Calculations on ordered Cd0.5Hg0.5S0.25Se0.75 (space group P3m1) with DFT-PBEsol (remark: without LO-TO splitting) yield a highest phonon wavenumber at q = 0 (without LO–TO splitting) of 254 1/cm.

With MACE-MPA-0 (machine-learned potential), we obtain for ordered Ga0.2Al0.8P0.8As0.2 (space group I-4) (remark: without LO-TO splitting) a highest phonon wavenumber at q = 0 (without LO–TO splitting) of 414 1/cm.

Calculations on AlGaInScSe6 (space group R3) with DFT-r2SCAN (remark: without LO-TO splitting) yield a highest phonon wavenumber at q = 0 (without LO–TO splitting) of 325 1/cm.

Calculations on CH6BF4N3 (space group R3m) (pressure: 3 GPa) with r2SCAN+D3(BJ) (remark: without LO-TO splitting) yield a highest phonon wavenumber at q = 0 (without LO–TO splitting) of 3651 1/cm.

Calculations on Cu3Ta (space group Fm-3m) with PET-OMAD-S (machine-learned potential) (remark: without LO-TO splitting) yield a highest phonon wavenumber at q = 0 (without LO–TO splitting) of 219 1/cm.

With vdW-DF3-opt1, we obtain for AuLa6Pt2 (space group P-31m) (remark: without LO-TO splitting) a highest phonon wavenumber at q = 0 (without LO–TO splitting) of 130 1/cm.

Calculations on K2BaTa2O7 (space group I4/mmm) with DFT (LDA) (remark: without LO-TO splitting) yield a highest phonon wavenumber at q = 0 (without LO–TO splitting) of 819 1/cm.

Calculations on Hf2Zr2Al3 (space group P6/mmm) with MACE-MPA-0 (machine-learned potential) (remark: without LO-TO splitting) yield a highest phonon wavenumber at q = 0 (without LO–TO splitting) of 299 1/cm.

With PET-OMat-S (machine-learned potential), we obtain for FeGe3Mn2 (space group Cmmm) (remark: without LO-TO splitting) a highest phonon wavenumber at q = 0 (without LO–TO splitting) of 306 1/cm.

Calculations on Cs3Cu2I (space group P4/mmm) with DFT-PBEsol (remark: without LO-TO splitting) yield a highest phonon wavenumber at q = 0 (without LO–TO splitting) of 134 1/cm.

Calculations on AtNTi (space group Pmmn) with rev-vdW-DF2 (remark: without LO-TO splitting) yield a highest phonon wavenumber at q = 0 (without LO–TO splitting) of 593 1/cm.

With MACE-MPA-0 (machine-learned potential), we obtain for Ge3PbS2Te2 (space group R-3m) (remark: without LO-TO splitting) a highest phonon wavenumber at q = 0 (without LO–TO splitting) of 207 1/cm.